{"compound": "SiO₂", "space_group": "#122", "system": "8 GPa", "method": "PET-OMAD-S+D3(BJ) (machine-learned potential)", "H − H(Ibam) [meV atom⁻¹]": -298.8}